At the HSE06 on r2SCAN geometries level, an H atom (neighbours Zn at 1.80 Å (which has 4 O); nearest O at 2.31 and 2.42 Å) with the most spin in its sphere at interstitial H (charge 0; as H on metal; nearest metals Zn at 1.8 Å, Ga at 2.5 Å, Ga at 2.6 Å, Ga at 2.8 Å and Zn at 2.9 Å) in amorphous InGaZnO4 (remark: a learned potential made the glass; the structure isn't a minimum in HSE06; this form is never the stable one in HSE06) shows a s-orbital spin population in the atom's PAW sphere of 0.295 electrons.